Q: What does DFT-r2SCAN give for Fe$_{6}$Ga intermetallic (space group C2/m)?
A: The atomic volume is 12 Å³/atom.